formula & space group & system & method & eQV_zz/h at the ¹⁷O nucleus [MHz] & Voronoi spin population of the atom [electrons] \\
\hline
quartz (SiO₂) & P3₂21, No. 154 & Ag substitutional on Si (AgSi), charge -2, spin 1/2, about C2 symmetry, nucleus: O with 2 Si at 1.62 to 1.65 Å, 4.43 Å from the atom with the most spin, mean of 2 alike & r2SCAN on HSE06 geometries & -4.56 & 0.011 \\